Computed values

With PBEsol on r²SCAN+rVV10 geometries, we obtain for an isolated slab with 6 metal-atom layers built from bulk P21/c HfO2 in the (001) orientation (2×1 lateral cell (53 Å²), no adsorbates, 1 substitutional Ca at Hf sites and 1 V_O, dopants in the subsurface cation layer) (remark: the same calculation in r2SCAN+rVV10 missed its lab check; includes a lasting rearrangement of the host; includes a move of the O vacancy to the surface) a segregation energy from the film's middle (negative if favorable) of -0.871 eV per Ca.